1. ZrSnS4 (P21), (1 0 0) surface plane, t_film = 12.5 Å: PET-OMAD-S (machine-learned potential) surface energy 0.5 J/m2
2. WTi3C4 (I4/mmm), (1 0 0) surface plane, t_film = 6.4 Å: hybrid DFT (HSE06) (remark: doubtful: it includes the strain energy of another functional's geometry) surface energy 1.7 J/m2
3. LaBi2Sb2 (Cmcm), (1 1 0) surface plane, t_film = 8.8 Å: DFT (PBEsol) surface energy 0.6 J/m2
4. RhSbO4 (I41md), (100) surface, 9.8 Å film: MACE-MPA-0 (machine-learned potential) surface energy 0.8 J/m2